Simulation summary

| Formula | Space group | Case | Functional | Remark | Result |
|---|---|---|---|---|---|
| CdHg₂S₃ | Cmc2₁ | (100) facet, film thickness 12.4 Å | MS1 | doubtful: it includes the strain energy of another functional's geometry | surface energy per unit area 0.11 J m⁻² |
| Nb₆AlGaC₂ | Amm2 | - | r2SCAN | - | volume per atom 14.9 Å3/atom |